Calculated properties

Mg3NiO4 (Cmmm) was studied in r2SCAN, where its largest atomic spin magnetic moment equals 1.668 μB.
VNb4O12 (P1, triclinic) was studied in r2SCAN, where its largest atomic spin magnetic moment equals 0.798 μB.